First-principles data

Formula, Symmetry, Case, Method, Remark, E_f [eV]
Hf3SSe2Te3, P3m1, "neutral Se-on-S antisite, 36-atom cell, from the pure elements", r²SCAN+D3(BJ), -, 0.45
Ga3As2P, I-4m2, "neutral Ga vacancy (next to 2 As and 2 P), 30-atom cell, from the pure elements", PET-OMAD-S (machine-learned potential), -, 3.53
ordered Ge0.875Si0.125, Amm2, "neutral germanium-on-silicon antisite, Si-rich case, periodic cell with 32 atoms", PBE, -, -0.11
fluorite-type cobalt disilicide, -, "neutral silicon vacancy, Co-rich case, periodic cell with 24 atoms", PBEsol, -, 1.96
willemite-II silicon nitride, -, "neutral nitrogen vacancy, Si-rich case, periodic cell with 28 atoms", PBEsol, -, 3.37
GaAl2N3, P2, "neutral hydrogen at an interstitial site, supercell size: 24 atoms, reference: pure elements", PBEsol+D3(BJ), doubtful: it includes the strain energy of another functional's geometry, 2.96
lithium zinc nitride (LiZnN), F-43m, "neutral nitrogen vacancy, supercell size: 48 atoms, reference: pure elements", MACE-MPA-0 (machine-learned potential), -, 1.99
sillimanite (Al2SiO5), Pnma, "neutral oxygen vacancy (next to 1 Al and 1 Si), supercell size: 32 atoms, reference: pure elements", PBEsol, -, 5.62
rutile titanium dioxide, P4_2/mnm, "neutral titanium vacancy, O-rich case, periodic cell with 24 atoms", PBE, doubtful: it includes the strain energy of another functional's geometry, 5.36
silica (SiO2), I-4m2, "neutral oxygen vacancy (site 3 of 3), O-rich case, periodic cell with 30 atoms", rSCAN, doubtful: it includes the strain energy of another functional's geometry, 6.30
ordered Sn0.8Ge0.2Se0.2Te0.8, Cm, "neutral selenium-on-tin antisite (site 3 of 4), supercell size: 30 atoms, reference: pure elements", LDA, doubtful: it includes the strain energy of another functional's geometry, 1.25
Se, P3121, "neutral H interstitial, 27-atom cell, from the pure elements", PBE, doubtful: it includes the strain energy of another functional's geometry, 1.19
In3Sb2As, P2_1, "neutral antimony-on-arsenic antisite, supercell size: 24 atoms, reference: pure elements", MACE-MPA-0 (machine-learned potential), -, 0.26
GeSb2SeTe3, R3m, "neutral germanium interstitial, supercell size: 28 atoms, reference: pure elements", SevenNet-l3i5 (machine-learned potential), doubtful: it includes the strain energy of another functional's geometry, 0.88
ordered Ge0.75Si0.25, P3m1, "neutral germanium vacancy (site 5 of 6), Ge-rich case, periodic cell with 32 atoms", LDA, doubtful, 2.37
ZrTiNbN3, I4mm, "neutral nitrogen vacancy (next to 4 Nb, 1 Ti and 1 Zr), (001) biaxial strain ε = -1%, 30-atom cell, relative to the pure elements", PET-MAD-S 1.6 (machine-learned potential), -, 1.41